DFT results

According to linear response in PBEsol, with spin-orbit coupling, NiAs-type ScTe (P63/mmc) has an electron-phonon coupling λ, with spin-orbit coupling of 0.37. According to r2SCAN+U, FeMnO₆Y₂ (P2₁/c) has a density of 5.65 g/cm³ and an energy above competing phases of 20 meV/atom. At the r2SCAN level, the (0001) surface of Al4SiC4 (P63mc) shows a surface energy of 1.14 J/m2. According to r2SCAN, Pr2NI (P63/mmc) has a volume of 24.5 Å³/atom. According to r2SCAN, the (103) surface of Zn2SnSe4 (I-42m) has a surface energy of 0.46 J/m2. At the r2SCAN, with independent particles level, O₄PtSc₂ (I4/mmm) shows a film's extinction coefficient k at 193 nm of 1.28, a film's refractive index n at 193 nm of 2.76 and a thickness for an optical density of 3 at 193 nm of 79 nm. At the r2SCAN level, the (101) surface of SrTa2O6 (Pnma) shows a surface energy of 1.09 J/m2. According to rev-vdW-DF2, Bi2GeS4 (R-3m) has a density of 6.02 g/cm³ and an energy above competing phases of 33 meV/atom. According to HSE06, MgSb₂Se₄ (R3̄m) has a theoretical least direct gap of 0.76 eV. According to r2SCAN, from the elastic constants, Ba₃Nb₂O₇ (I4/mmm) has a longitudinal sound speed of a polycrystal of 6.01 km/s, a shear sound speed of a polycrystal of 3.27 km/s and a Debye temperature from the elastic constants of 437 K. According to Boltzmann equation in r2SCAN+rVV10, with Ca's mass set to 87.6, BCa₃O₃P (P6₃/mmc) (temperature: 300, mass of: Ca, mass: 87.6) has a share of the lattice thermal conductivity that is tunnelling between modes at 300 K by the Boltzmann equation in r2SCAN, with one element's mass changed of 7.22 %, a share of the heat-carrying phonons' scattering that is by four-phonon collisions at 300 K by the Boltzmann equation in r2SCAN, with one element's mass changed of 7.9 %, a free path beyond which half of the heat is carried at 300 K by the Boltzmann equation in r2SCAN, with one element's mass changed of 29.8 nm, a lattice thermal conductivity along a at 300 K by the Boltzmann equation in r2SCAN, with one element's mass changed of 2.71 W/(m K), a lattice thermal conductivity along b at 300 K by the Boltzmann equation in r2SCAN, with one element's mass changed of 2.71 W/(m K) and a lattice thermal conductivity along c at 300 K by the Boltzmann equation in r2SCAN, with one element's mass changed of 3.29 W/(m K). According to r2SCAN, the (40-1) surface of Y6C2N (C2/m) has a work function of 3.21 eV.